Calculated properties

When Ba2Sr2PbGeS8 (Pm) is calculated with HSE06 (remark: doubtful: it includes the strain energy of another functional's geometry), the ΔH_mix relative to BaSrGeS4 (P21/m) and BaSrPbS4 (P21/m) is 9.700 meV/atom.